DFT results

| Formula | System | Functional | Remark | Result |
|---|---|---|---|---|
| Zn adatom on a free-standing 1T-PtS2 monolayer with a nearest-neighbour S divacancy across the layer, one vacancy in the top and one in the bottom face | activated state for permeation through the membrane | r2SCAN+rVV10 | - | distance from the sheet's mid-plane 0.79 angstrom; q_Bader(Zn) 0.86 e; shortest zinc–sulfur distance 2.22 angstrom; shortest zinc–platinum distance 2.42 angstrom; deformation energy of the sheet 3.34 eV |
| isolated Co atom on a suspended pristine InSe monolayer | at its energetically most favourable site | r2SCAN+rVV10 | - | distance from the sheet's mid-plane 0.00 angstrom; q_Bader(Co) -0.20 e; Hirshfeld magnetic moment of Co 1.11 μ_B; M_tot 1 μ_B; shortest cobalt–indium distance 2.63 angstrom |
| single bismuth adatom on suspended monolayer HfSe2 (1T polytype) without defects | activated state for permeation through the membrane | r2SCAN+rVV10 | - | distance from the sheet's mid-plane 0.97 angstrom; q_Bader(Bi) 0.27 e; shortest bismuth–selenium distance 2.69 angstrom; shortest bismuth–hafnium distance 2.81 angstrom; deformation energy of the sheet 4.34 eV |
| one In atom on free-standing pristine graphene | at the transition state for passing through | r2SCAN+rVV10 | - | distance from the sheet's mid-plane 0.07 angstrom; q_Bader(In) 1.40 e; Hirshfeld magnetic moment of In 0.02 μ_B; M_tot 1 μ_B; shortest indium–carbon distance 1.98 angstrom; deformation energy of the sheet 14.17 eV |
| single Al atom on unsupported pristine trigonal-prismatic (1H) monolayer WSe2 at 2% equibiaxial tensile strain | activated state for permeation through the membrane | r2SCAN+rVV10 | the saddle is unconfirmed | distance from the sheet's mid-plane 1.75 angstrom; q_Bader(Al) 1.90 e; Hirshfeld magnetic moment of Al 0.19 μ_B; M_tot 1 μ_B; shortest aluminum–selenium distance 2.23 angstrom; shortest aluminum–tungsten distance 2.51 angstrom |
| single bismuth adatom on suspended monolayer PtSe2 (1T polytype) without defects | adsorbed state, relaxed | r2SCAN+rVV10 | this method missed its lab check | distance from the sheet's mid-plane 2.55 angstrom |
| lone Ca atom on a substrate-free h-BN monolayer having a divacancy | adsorbed state, relaxed | r2SCAN+rVV10 | this method missed its lab check | distance from the sheet's mid-plane 1.57 angstrom |
| one W atom on free-standing monolayer h-BN with a four-atom hole (one N and its three neighbours) whose 6 rim atoms are replaced by O | where it lands | r2SCAN+rVV10 | this method missed its lab check | distance from the sheet's mid-plane 1.79 angstrom |
| Na adatom on a free-standing 1T-PtS2 monolayer with a nearest-neighbour S divacancy across the layer, one vacancy in the top and one in the bottom face | adsorbed state, relaxed | r2SCAN+rVV10 | this method missed its lab check | distance from the sheet's mid-plane 2.49 angstrom |
| Re single atom on freestanding graphene with a V_6 hole (one C6 ring removed) edged by 6 substitutional O atoms | activated state for permeation through the membrane | r2SCAN+rVV10 | - | distance from the sheet's mid-plane 0.00 angstrom; q_Bader(Re) 0.46 e; shortest rhenium–oxygen distance 2.83 angstrom; deformation energy of the sheet 0.03 eV |
| one Sb atom on free-standing graphene with a six-atom hole (one ring) whose 6 rim atoms each carry one H | where it lands | r2SCAN+rVV10 | this method missed its lab check | distance from the sheet's mid-plane 2.81 angstrom |
| one Kr atom on free-standing monolayer h-BN with a triangular nine-atom hole (six B and three N) whose 9 rim atoms each carry one H | transition-state structure for through-plane transport | r2SCAN+rVV10 | - | distance from the midplane of the sheet 0.01 angstrom; lateral offset from the center of the defect 0.42 angstrom; q_Bader(Kr) 0.01 e; shortest distance between the guest Kr and the H atoms of the sheet 2.39 angstrom; hole enlargement (displacement away from the guest in the sheet plane, averaged over the nearest atoms) 0.10 angstrom; maximum atomic displacement in the sheet 0.42 angstrom |